compound & symmetry & functional & result \\
\hline
CsLiUCl₆ & P312, #149 & r2SCAN+U & sizes of spin moments (with spin-orbit coupling, U) 1.77 μB; net spin moment (with spin-orbit coupling) 1.90 μB per formula unit \\
Cs3Pr2SmTe6 & C2/m & r2SCAN+rVV10 & distance to the next valence band 0.00 eV \\
CaAu₆Si₂ & P4/mmm, #123 & DFT-r2SCAN & colour CIELAB (L*) 81; colour CIELAB (a*) 2; colour CIELAB (b*) 6; colour CIELAB (C*) 7 \\
LiB(OH)₄ & Pbca, #61 & r2SCAN + SOC & valence spin splitting 0.00 meV; valence spin splitting coefficient α 0.00 eV Å; conduction spin splitting 0.00 meV; conduction spin splitting coefficient α 0.00 eV Å \\